{"formula": "SnH2F2", "sg": "C2/c", "case": "at 4 GPa", "xc": "DD-RSH-CAM", "calculated E_gap [eV]": 7.36}